Simulation summary

When intermetallic CoBe3 in I4/mmm, no. 139 is calculated with DFT (r2SCAN), the max. atomic moment is 1.07 μ_B, the magnetization is 0.35 T, the magnitude of the spin polarization at the Fermi level is 99 % and the E(lowest non-FM order) − E(FM) is 13 meV per magnetic atom.

When Ca6Co3FeO12 in C2 is calculated with r2SCAN+U, the max. atomic moment is 3.94 μ_B, the magnetization is 0.00 T and the E(lowest non-FM order) − E(FM) is -1 meV per magnetic atom.

We ran r2SCAN+U on AgNi3O2F6 in P2/m (remark: the magnetic order is undecided) and found that its max. atomic moment is 1.75 μ_B, its magnetization is 0.00 T, its magnitude of the spin polarization at the Fermi level is 0.00 % and its E(lowest non-FM order) − E(FM) is -19 meV per magnetic atom.

We ran DFT (r2SCAN) on intermetallic Ti5Fe3 in P4/mmm, no. 123 (remark: the magnetic order is undecided) and found that its max. atomic moment is 0.64 μ_B, its magnetization is 0.04 T, its magnitude of the spin polarization at the Fermi level is 9 % and its E(lowest non-FM order) − E(FM) is 1 meV per magnetic atom.

When cubic SrNiO3 is calculated with DFT (r2SCAN), the max. atomic moment is 0.82 μ_B, the magnetization is 0.25 T, the magnitude of the spin polarization at the Fermi level is 76 % and the E(lowest non-FM order) − E(FM) is 38 meV per magnetic atom.

When BaMn2Fe4O11 in Cc is calculated with r2SCAN+U, the max. atomic moment is 3.95 μ_B, the magnetization is 0.36 T and the E(lowest non-FM order) − E(FM) is -150 meV per magnetic atom.

When yttrium vanadium oxide (Y2VO5) in Pnma, no. 62 is calculated with hybrid DFT (HSE06), the max. atomic moment is 0.71 μ_B, the magnetization is 0.00 T and the E(lowest non-FM order) − E(FM) is -7 meV per magnetic atom.

When MnCoAl2 in P4/mmm is calculated with DFT (r2SCAN), the max. atomic moment is 2.90 μ_B, the magnetization is 0.60 T, the magnitude of the spin polarization at the Fermi level is 10 % and the E(lowest non-FM order) − E(FM) is 57.7 meV per magnetic atom.

We ran r2SCAN+U on magnesium gallium vanadium oxide (MgGaVO4) in Imma, no. 74 and found that its max. atomic moment is 1.55 μ_B, its magnetization is 0.00 T and its E(lowest non-FM order) − E(FM) is -3 meV per magnetic atom.

We ran hybrid DFT (HSE06) on lithium chromium titanium oxide (LiCrTiO4) in Imma, no. 74 and found that its max. atomic moment is 2.43 μ_B, its magnetization is 0.00 T and its E(lowest non-FM order) − E(FM) is -22 meV per magnetic atom.

When intermetallic Ti2ZnAl in P4/mmm, no. 123 is calculated with DFT (r2SCAN) (remark: the magnetic order is undecided), the max. atomic moment is 0.79 μ_B, the magnetization is 0.36 T, the magnitude of the spin polarization at the Fermi level is 29 % and the E(lowest non-FM order) − E(FM) is 1 meV per magnetic atom.

When calcium molybdenum oxide (Ca3Mo2O7) in Cc, no. 9 is calculated with r2SCAN+U, the max. atomic moment is 1.05 μ_B, the magnetization is 0.00 T and the E(lowest non-FM order) − E(FM) is -39 meV per magnetic atom.

We ran r2SCAN+U on MgZnNiMnTi4O12 in P1, no. 1 and found that its max. atomic moment is 4.11 μ_B, its magnetization is 0.00 T and its E(lowest non-FM order) − E(FM) is -2 meV per magnetic atom.

We ran r2SCAN+U on Ni5(SeO3)4Br2 in P-1, no. 2 and found that its max. atomic moment is 1.69 μ_B, its magnetization is 0.00 T and its E(lowest non-FM order) − E(FM) is -9 meV per magnetic atom.

We ran DFT (r2SCAN) on MnFe3Si4 in R3 and found that its max. atomic moment is 2.23 μ_B, its magnetization is 0.68 T, its magnitude of the spin polarization at the Fermi level is 80 % and its E(lowest non-FM order) − E(FM) is 11.8 meV per magnetic atom.

We ran r2SCAN+U on IrVO5 in Pnma and found that its max. atomic moment is 0.37 μ_B, its magnetization is 0.00 T, its magnitude of the spin polarization at the Fermi level is 0.00 % and its E(lowest non-FM order) − E(FM) is -13 meV per magnetic atom.